{"compound": "Si-O bond of Si(OH)3-OB(OH)2 (model cluster of borosilicate glass) cleaved in water by HF with added H3PO4", "system": "3 additional explicit water molecules, 1 M preassociated etchant, alternative associative pathway, not the lowest path found", "method": "PBE0-D3(BJ)/SMD//B3LYP-D4", "remark": "this method missed its lab check", "activation free energy at 25 °C (largest rise from the reactants or any earlier minimum) [kJ/mol]": 62.4}
{"compound": "CoAl (cobalt aluminide)", "space_group": "Pm-3m, no. 221", "system": "pure shear stress on the (123) plane in the [-1-11] direction", "method": "r2SCAN meta-GGA", "bond length d of the most stretched Co–Co pair at a shear strain of 17.5% [Å]": 3.129, "bond length d of the most stretched Co–Co pair at a shear strain of 21% [Å]": 3.194, "bond length d of the most stretched Co–Co pair at a shear strain of 24.5% [Å]": 3.260, "bond length d of the most stretched Co–Co pair at a shear strain of 28% [Å]": 3.325, "bond length d of the most stretched Co–Co pair at a shear strain of 31.5% [Å]": 3.386, "bond length d of the most stretched Co–Co pair at a shear strain of 35% [Å]": 3.443}
{"compound": "SiO2 on 4H-SiC(11-20)", "system": "C atom (bonded to 1 H at 1.09 Å and 3 Si at 1.85 to 1.88 Å; bonded to the added H; 2.2 Å into the 4H-SiC from the interface) at a Si vacancy with added 2 H (charge -1; spin moment 1 μB; 2.1 Å into the 4H-SiC from the interface) in a stack", "method": "HSE06 hybrid DFT", "remark": "one small model of the interface", "IAO partial charge on C in the ground state [e]": -1.01}
{"compound": "amorphous oxide with a metal composition of In:Ga:Zn = 2:3:1", "system": "O atom (bonded to 2 In and 1 Ga; 3.51 Å from the defect) at interstitial H (charge -1; as a hydroxyl; nearest metals Ga at 2.5 Å, In at 2.6 Å, In at 2.7 Å, In at 3.0 Å and In at 3.2 Å)", "method": "r2SCAN meta-GGA", "remark": "such values missed their lab check; a learned potential made the glass; it may ionize in a larger cell; metals trap two of the electrons, and in HSE06 such forms are almost never as stable as charge +1", "¹⁷O quadrupolar coupling constant C_Q [MHz]": 5.36, "quadrupole asymmetry parameter η": 0.31}
{"compound": "pristine GaN(10-10)", "system": "band of the torsion of CH3 bonded to N (mixed with the skeletal bend at Ga bonded to four N; motion of the slab's own bonds; one mode per cell) at the reacting site after the step SiMe3(NMe2) → SiMe3* + NMe2*, simulation cell of 1.0 nm²", "method": "r2SCAN+rVV10", "remark": "not checked against measurements; the product may have lower forms; less sure, as it couples to atoms that were held", "infrared intensity per cell for polarization perpendicular to the surface [km/mol]": 0.1}
{"compound": "a-SiO2 surface at a coverage of 4.1 OH/nm²", "system": "band of the rock of CH3 bonded to N (mixed with the rock of CH3 bonded to C; the lower in wavenumber of 2 such; 3 modes per cell) at the reacting site before the step O-H* + (O)2Hf(NEtMe)2* → (O)3Hf(NEtMe)* + HNEtMe (earlier: Hf(NEtMe)4 binds at O-H and loses NEtMe as HNEtMe, then the grafted group loses NEtMe as HNEtMe to another O-H), simulation cell of 1.5 nm²", "method": "DFT (PBEsol)", "remark": "not checked against measurements; one small patch, and a learned potential made the glass; rough, from few k-points", "infrared intensity per cell, sum of the two in-plane polarizations [km/mol]": 18}
{"compound": "ZnTe (zinc telluride)", "system": "substitutional indium on the zinc site, N_defect = 1e20 cm^-3, charge state +1, free-carrier scattering omitted", "method": "HSE06 (partly with r2SCAN force constants) + T-matrix and Boltzmann transport", "remark": "the same calculation in r2SCAN missed its lab check on dopants that give free carriers; the defect's scattering is probably a little low; the change in the bonds probably reaches beyond the atoms calculated", "average defect scattering rate of 0.5 THz phonons from the force-constant difference alone [ns⁻¹]": 0.014, "average defect scattering rate of 1 THz phonons from the force-constant difference alone [ns⁻¹]": 0.34, "average defect scattering rate of 1.5 THz phonons from the force-constant difference alone [ns⁻¹]": 5.6, "average defect scattering rate of 2 THz phonons from the force-constant difference alone [ns⁻¹]": 7.1}
{"compound": "amorphous oxide with a metal composition of In:Ga:Zn = 3:2:1", "system": "O atom (bonded to 2 Ga and 1 Zn at 1.86 to 1.99 Å), non-defective cell, melt-quench realization 8", "method": "r2SCAN with semicore states", "remark": "such values missed their lab check; a learned potential made the glass", "¹⁷O quadrupolar coupling constant C_Q [MHz]": 5.61}
{"compound": "reaction Cu(hfac)(vtms)* → Cu(vtms)* + hfac* on Al/Cu-terminated η2-CuAl(001) (axes b < c < a)", "system": "hfac: hexafluoroacetylacetonate, vtms: vinyltrimethylsilane, SiC5H12", "method": "harmonic transition-state theory on optB88-vdW//rev-vdW-DF2", "remark": "the same calculation in rev-vdW-DF2 missed its lab check on barriers; it probably has a faster way to split", "log10 k_fwd (s⁻¹) at 200 °C": 9.8, "log10 k_fwd (s⁻¹) at 300 °C": 10.3, "log10 k_fwd (s⁻¹) at 400 °C": 10.6, "log10 of the reverse rate coefficient in s⁻¹ per surface site at 300 °C, for unit coverages of the reacting species": 7.4, "base-10 logarithm of the reactive sticking coefficient at 300 °C": 0.0}
{"compound": "Ba- and W-codoped o-Hf0.5Zr0.5O2 (Pca2₁), Ba at 3.12% and W at 3.12% of the cation sublattice", "system": "σ = 0, Hf15Zr15BaWO64 SQS (one configuration), homogeneous P reversal through P4_2/nmc", "method": "HSE06 on r2SCAN+rVV10 geometries", "remark": "not checked against measurements; the tetragonal structure is no minimum here, so the path may pass by others", "energy barrier for polarization reversal [meV per formula unit]": 39.0}
{"compound": "beta-gallium oxide", "system": "hydrogen at an interstitial site next to substitutional calcium on the gallium site, 6-fold O-coordinated Ga site, mean distance 2.00 Å, total magnetic moment 1 μB for q = +1 and 0 μB for q = 0", "method": "HISS", "remark": "the host also self-traps holes; such barriers missed their lab check, and real ones can be far lower", "classical barrier for hole capture at charge state 0 (configuration-coordinate diagram) [eV]": 0.01, "Marcus hole-capture barrier, q = 0 [eV]": 0.02}
{"compound": "o-Hf0.5Zr0.5O2 layer with a TiN(111) electrode on each side", "system": "Ti atom (bonded to 3 N at 2.04 to 2.13 Å, 1 O at 2.25 Å and 1 Si at 2.57 Å; bonded to the added Si; in the electrode's outer plane that the polarization points towards) at Si on Zr's site (2.1 Å into the orthorhombic Hf0.5Zr0.5O2 from the electrode's outer plane that the polarization points towards) in a stack", "method": "r2SCAN ΔSCF", "remark": "atoms' shifts narrowly missed their lab check; one small model of the interface; includes a wider rearrangement of the stack; atoms move off their sites; the stack's own moments are left out", "Ti 2p3/2 BE (vs. EF, calibrated to one measured line) [eV]": 454.51, "shift in the titanium 2p binding energy from its average in the interior of the electrode in the structure without the defect [eV]": -0.61}
{"compound": "gaseous SnF", "system": "name: tin monofluoride", "method": "G0W0@ωB97X-D3(BJ)//ωB97X-D3(BJ)", "remark": "not checked against measurements", "negative of the energy of occupied level 7 relative to vacuum, counted from the highest, degenerate levels grouped [eV]": 16.2, "negative of the energy of occupied level 8 relative to vacuum, counted from the highest, degenerate levels grouped [eV]": 34.6}
{"compound": "θ-alumina", "space_group": "C2/m, no. 12", "system": "hydrogen at an interstitial site next to hydrogen at an interstitial site, charge +1, spin 1/2, about C1 symmetry, nucleus: H with 1 O at 0.97 Å, part of the defect, 2.94 Å from the atom with the most spin", "method": "HSE06 hybrid DFT", "remark": "this charge is never the stable one", "A_iso(¹H) [MHz]": 0.09, "¹H anisotropic hyperfine constant b (A∥ = a + 2b) [MHz]": 2.18, "atomic spin population (Voronoi partitioning) [electrons]": -0.001}
{"compound": "In at the Σ11 (332)[1-10] symmetric tilt grain boundary in fcc Cu", "system": "one solute atom per 1.20 nm²", "method": "DFT (PBEsol)", "remark": "the same calculation in r2SCAN missed its lab check", "lowest segregation energy, referenced to a substitutional site in bulk Cu (negative values favour segregation) [eV]": -0.69}
{"compound": "Si on Hf's site near the interface of HfO2/SiO2 on Si(001)", "system": "0.1 Å into the amorphous SiO2 from interface 3, the second interface of SiO2 with HfO2, at a site bonded to 7 O", "method": "HISS", "remark": "one site in one model; shallow levels aren't counted; includes a wider rearrangement of the stack", "charge state of lowest formation energy over the whole Si band gap [e]": 0.00}